Calculated properties

crystal; space group; theory; result
BeZnTe2; P3m1; optPBE-vdW; "reciprocal of the direction-averaged inverse hole effective mass 0.302 mₑ; shear modulus (VRH average) 27.57 GPa; E_Hill 69.36 GPa; elastic stiffness constant C11 85.29 GPa; elastic stiffness constant C12 31.78 GPa"
OsGe; P213; HISS; calculated electronic band gap 1.22 eV